DFT results

DFT (r2SCAN) predicts that a neutral vacant Sn site (site 2 of 2) in Si3GeSn2 in P3m1 (24-atom cell) has an average nearest-neighbor outward relaxation at the defect site of -0.468 Å and a largest displacement of a host atom of 0.567 Å. DFT (PBEsol) predicts that a neutral monovacancy in A7 antimony (32-atom cell) has an average nearest-neighbor outward relaxation at the defect site of -0.063 Å and a largest displacement of a host atom of 0.204 Å. r²SCAN+D3(BJ) predicts that a neutral vacant O site (site 2 of 3) in PdNb2O3S3 in Cm (27-atom cell) has an average nearest-neighbor outward relaxation at the defect site of -0.031 Å and a largest displacement of a host atom of 0.307 Å. DFT (r2SCAN) gives a neutral Os-on-Se antisite in pyrite-type osmium diselenide (24-atom cell) an average nearest-neighbor outward relaxation at the defect site of -0.072 Å and a largest displacement of a host atom of 0.095 Å. DFT (PBEsol) gives a neutral W vacancy in tetragonal WSi2 in I4/mmm (27-atom cell) an average nearest-neighbor outward relaxation at the defect site of -0.030 Å and a largest displacement of a host atom of 0.044 Å. DFT (PBE) gives a neutral Sn-on-Si antisite (next to 1 Si and 3 Sn) in SnSi2 in P3m1 (24-atom cell) an average nearest-neighbor outward relaxation at the defect site of 0.158 Å and a largest displacement of a host atom of 0.209 Å. DFT (PBEsol) gives a neutral Hf vacancy in HfZrN2 in P-6m2 (36-atom cell) an average nearest-neighbor outward relaxation at the defect site of 0.109 Å and a largest displacement of a host atom of 0.113 Å. DFT (PBEsol) gives a neutral Ga vacancy in GaAl3N4 in Cm (under -2.25% of biaxial strain in the (001) plane ({10-11} on the underlying hexagonal axes), 32-atom cell) an average nearest-neighbor outward relaxation at the defect site of 0.136 Å and a largest displacement of a host atom of 0.153 Å. PBE+D3(BJ) gives a neutral Nb-on-W antisite in NbWS4 in P-6m2 (24-atom cell) an average nearest-neighbor outward relaxation at the defect site of 0.028 Å and a largest displacement of a host atom of 0.030 Å. PBE+D3(BJ) gives a neutral vacant S site (site 2 of 3) in HfZrS3Se in P3m1 (24-atom cell) an average nearest-neighbor outward relaxation at the defect site of 0.066 Å and a largest displacement of a host atom of 0.069 Å. DFT (PBE) predicts that a neutral vacant O site (next to 3 Al) in In2GaAlO6 in P-6m2 (30-atom cell) has an average nearest-neighbor outward relaxation at the defect site of 0.062 Å and a largest displacement of a host atom of 0.062 Å. DFT (LDA) gives a neutral vacant N site (site 3 of 4) in GeSi2N4 in R3m (28-atom cell) an average nearest-neighbor outward relaxation at the defect site of 0.040 Å and a largest displacement of a host atom of 0.055 Å. DFT (PBEsol) predicts that a neutral Te-on-Se antisite (site 1 of 3) in Hg2Mg4Se3Te3 in P3m1 (48-atom cell) has an average nearest-neighbor outward relaxation at the defect site of 0.127 Å and a largest displacement of a host atom of 0.283 Å. DFT (PBEsol) gives a neutral vacant Cd site (site 3 of 5) in Cd5HgS6 in Cm (24-atom cell) an average nearest-neighbor outward relaxation at the defect site of -0.090 Å and a largest displacement of a host atom of 0.133 Å. DFT (PBE) predicts that a neutral vacant Li site in LiInSnO4 in Pmc2_1 (28-atom cell) has an average nearest-neighbor outward relaxation at the defect site of 0.128 Å and a largest displacement of a host atom of 0.206 Å. rev-vdW-DF2 predicts that a neutral W-on-Mo antisite (site 2 of 2) in WMo3Te8 in Imm2 (24-atom cell) has an average nearest-neighbor outward relaxation at the defect site of 0.003 Å and a largest displacement of a host atom of 0.006 Å. DFT (PBEsol) predicts that a neutral vacant Cl site in antifluorite potassium hexachloroplatinate (36-atom cell) has an average nearest-neighbor outward relaxation at the defect site of -0.080 Å and a largest displacement of a host atom of 0.206 Å. DFT (r2SCAN) gives a neutral vacant S site in TlYS2 in R-3m (28-atom cell) an average nearest-neighbor outward relaxation at the defect site of 0.144 Å and a largest displacement of a host atom of 0.328 Å. DFT (r2SCAN) predicts that a neutral vacant Si site (site 3 of 4) in HfTiIr2Si4 in Pm (32-atom cell) has an average nearest-neighbor outward relaxation at the defect site of -0.111 Å and a largest displacement of a host atom of 0.672 Å. DFT (PBEsol) predicts that a neutral Pd-on-W antisite in WPtPd in Imm2 (under -1.2% of biaxial strain in the (001) plane (on the ordered crystal's own axes), 27-atom cell) has an average nearest-neighbor outward relaxation at the defect site of 0.021 Å and a largest displacement of a host atom of 0.052 Å. DFT (PBE) gives a neutral Si vacancy (site 7 of 8) in GeSi4 in Cm (30-atom cell) an average nearest-neighbor outward relaxation at the defect site of -0.200 Å and a largest displacement of a host atom of 0.337 Å. DFT (PBE) predicts that a neutral vacant O site (next to 6 Ba) in Ba3SrO4 in Pm-3m (32-atom cell) has an average nearest-neighbor outward relaxation at the defect site of 0.096 Å and a largest displacement of a host atom of 0.096 Å. PBE+D3(BJ) predicts that a neutral vacant Se site (site 1 of 3) in Hf2TiSe6 in P-3m1 (36-atom cell) has an average nearest-neighbor outward relaxation at the defect site of 0.013 Å and a largest displacement of a host atom of 0.023 Å. DFT (PBEsol) predicts that a neutral vacant Al site (site 1 of 2) in defect chalcopyrite cadmium thioaluminate (35-atom cell) has an average nearest-neighbor outward relaxation at the defect site of -0.517 Å and a largest displacement of a host atom of 0.793 Å.